orthorhombic Y2Ni2Zn [No. 71] | r2SCAN meta-GGA | bulk modulus B: 93 GPa